Calculated properties

- Bi3Sb (Cm), (010) surface, 4.5 Å film: DFT (PBEsol) (remark: doubtful: it includes the strain energy of another functional's geometry) surface energy 0.32 J m-2
- intermetallic AgCuAl (I4mm), (100) facet, 14.2 Å film: MACE-MPA-0 (machine-learned potential) surface energy 1.18 J m-2
- BaCa2As2 (Cmc21), (100) surface, 6.9 Å film: WC (remark: doubtful: it includes the strain energy of another functional's geometry) surface energy 0.85 J m-2
- rocksalt RbBr (Fm-3m), (110) facet, 14.5 Å film: DFT-LDA surface energy 0.33 J m-2
- nickel gallium antimonide Ni2GaSb (Pmn2_1), (100) facet, 7.3 Å film: DFT (PBE) (remark: doubtful: it includes the strain energy of another functional's geometry) surface energy 1.08 J m-2
- ZrO2 (P42/nmc), (100) surface, 9.0 Å film: DFT (PBE) (remark: doubtful: it includes the strain energy of another functional's geometry) surface energy 1.29 J m-2; vs experiment: ZrO2 (tetragonal, P42/nmc): mean surface energy = 0.9 J/m² (powder, nanostructure, surface enthalpy, nanocrystalline, area from XRD crystallite size, oxide melt solution calorimetry)
- Cs2NF (Imm2), (100) facet, 3.7 Å film: r2SCAN meta-GGA (remark: doubtful: it includes the strain energy of another functional's geometry) surface energy 0.09 J m-2
- intermetallic Hf2VRh (P4/mmm), (110) facet, 9.1 Å film: r2SCAN meta-GGA (remark: doubtful: it includes the strain energy of another functional's geometry) surface energy 2.05 J m-2
- zirconium sulfide ZrS2 (P2_1/c), (010) facet, 9.5 Å film: DFT (PBEsol) surface energy 1.07 J m-2
- wurtzite InP (P63mc), (10-10) surface, 14.5 Å film: Vashishta (force field) surface energy 0.50 J m-2; vs experiment: InP (F-43m): surface energy = 0.86 J/m² ((110) face, fracture surface energy)
- IrPd2NiGe2 (P-4m2), (001) surface, 12.7 Å film: PET-OMat-S (machine-learned potential) surface energy 1.08 J m-2
- B2 FeAl, (110) facet, 10.3 Å film: MEAM (force field) surface energy 1.67 J m-2